Calculated properties

La2Au6Al3 (R-3c)
functional: DFT-r2SCAN
principal component of the electric field gradient at the gold site: 15.7 ×10²¹ V/m²
electric field gradient asymmetry η at the gold nucleus: 0.70

intermetallic MoCrNiIr (Pmmm, No. 47), 193Ir nuclear gamma resonance (NGR) spectrum
functional: DFT-r2SCAN
Ir Mössbauer ΔEQ: -0.96 mm/s
principal component of the electric field gradient at the iridium site: -6.23 ×10²¹ V/m²
electric field gradient asymmetry η at the iridium nucleus: 0.08

Br4 Cs2 I2 Mn1 (I4/mmm, No. 139)
functional: r²SCAN + SOC
orbital moment per I atom (M ∥ c): 0.023 μB
orbital moment per Br atom (M ∥ c): 0.009 μB
Mn orbital moment for magnetization along the a axis: 0.040 μB
I orbital moment for magnetization along the a axis: 0.087 μB

amorphous Al0.8Ti0.2O1.6/MoSe2 monolayer gate stack
functional: DFT-r2SCAN
remark: a learned potential made the glass; this method failed its lab check
ρ (insulator): 3.134 g/cc
ion-clamped dielectric constant of the insulator: 3.111

intermetallic PuIr2 (Fd-3m, No. 227)
functional: DFT-r2SCAN
principal component of the electric field gradient at the iridium site: -24.8 ×10²¹ V/m²
electric field gradient asymmetry η at the iridium nucleus: 0.00
Ir quadrupolar coupling constant CQ (absolute value): 489 MHz
highest zero-field quadrupole resonance frequency of the Ir nuclei: 245 MHz

HfIrPt2 (P4/mmm)
functional: DFT-r2SCAN
Ir quadrupolar coupling constant CQ (absolute value): 104 MHz
highest zero-field quadrupole resonance frequency of the Ir nuclei: 51.9 MHz
principal component of the electric field gradient at the platinum site: 5.20 ×10²¹ V/m²
electric field gradient asymmetry η at the platinum nucleus: 0.56

cerium iridium iodide CeIrI (P-3m1, No. 164), 193Ir nuclear gamma resonance (NGR) spectrum
functional: r²SCAN+rVV10
Ir Mössbauer ΔEQ: 2.04 mm/s
principal component of the electric field gradient at the iridium site: 13.2 ×10²¹ V/m²
electric field gradient asymmetry η at the iridium nucleus: 0.00

cesium lithium fluoride CsLiF2 (C2/c, No. 15), free holes
functional: r²SCAN + SOC
remark: The holes are so heavy that they may hop rather than move in bands, which the calculation assumes
(S²σ/τ)_max at T = 900 K: 13 ×10¹⁰ W/(m K² s)